First-principles data

At the rev-vdW-DF2 level, ZnMe2 adsorbed on bare TiN(100) (undissociated, 0.86 molecules/nm²) (remark: the same calculation in r2SCAN+rVV10 missed its lab check) shows a ΔE_ads (negative means binding) of -0.74 eV. According to HSE06-D3//r²SCAN+rVV10, NH2 adsorbed on β-Si3N4(0001) with 6.0 NH2 and 6.0 NH per nm² (undissociated, 0.67 molecules/nm²) (remark: not checked against measurements) has a ΔE_ads (negative means binding) of -0.26 eV.